Simulation summary

crystal & space group & case & method & remark & result & experimental value \\
\hline
hexagonal sodium antimonide & P6$_3$/mmc & +2.4% biaxial strain in the (11-20) plane, other dimensions held & SevenNet-l3i5 (machine-learned potential) & - & lowest ω$_{opt}$(Γ) (< 0 if imaginary) 38.12 cm^-1 & - \\
rhombohedral ordered Hg$_{0.5}$Zn$_{0.5}$S & R3m & - & Stillinger-Weber (force field) & - & cell volume per atom 22.3 Å^3/atom & - \\
orthorhombic WO$_3$ (tungsten trioxide) & Cmcm & +2.4% uniaxial strain along [001] & DFT-r2SCAN & - & length of lattice vector a 5.429 Å; unit-cell edge length b 5.460 Å; c-axis length 7.660 Å; density 6.782 g/cc; average nearest-neighbour interatomic distance 1.827 Å; shortest W–neighbor distance in the first coordination shell 1.793 Å & unstrained WO3 (α): density = 7.29 g/cm³ (theoretical (X-ray) density) \\
B1 hafnium carbide & - & - & DFT-PBE & - & bulk modulus B 241 GPa & bulk modulus = 243 GPa (rock salt, single crystal, from measured single-crystal elastic constants) \\
tetragonal FeBr$_2$ (iron(II) bromide) & P4$_2$/mnm & - & rev-vdW-DF2 & not the ground state & density 4.914 g/cc; average nearest-neighbour interatomic distance 2.576 Å; length of lattice vector a 6.216 Å; c-axis length 3.773 Å; ⟨d⟩ from the Fe site to its 4 NNs 2.576 Å & FeBr2 (P-3m1): density = 4.64 g/cm³ (298 K) \\
monoclinic Bi2 Li1 O4 Rb1 & C2 & - & SevenNet-0+D3(BJ) (machine-learned potential) & - & bulk modulus B 23 GPa & - \\
orthorhombic Ba1 Cs1 I3 & Pnma & - & HSE06@PBE & - & calculated direct gap E$_g$,dir 4.713 eV & - \\
14H-silicon carbide & - & -0.8% biaxial strain in the (0001) plane & DFT-PBEsol & - & calculated direct gap E$_g$,dir 2.791 eV & unstrained SiC (3C, F-43m): smallest direct gap = 6.0 eV (298 K) \\
AlB3As4 & P-43m & -1.5% biaxial strain in the (001) plane & DFT-HSE06 & doubtful: it includes the strain energy of another functional's geometry & strain-induced change in total energy 9.022 meV/atom & - \\
trigonal ordered Hf$_{0.5}$Ti$_{0.5}$S$_2$ & P$\bar{3}$m1 & - & PBE+D3(BJ) & - & lowest ω$_{opt}$(Γ) (< 0 if imaginary) 33.51 cm^-1 & - \\
monoclinic ordered Cd$_{0.5}$Zn$_{0.5}$Te & Cm & +1.5% biaxial strain in the (001) plane & DFT-r2SCAN & - & cell volume per atom 32.3 Å^3/atom & - \\
orthorhombic Fe7 Mn1 & Cmmm & +0.5% biaxial strain in the (010) plane & LDA (VWN) & - & magnetization M 1.92 μB/atom & - \\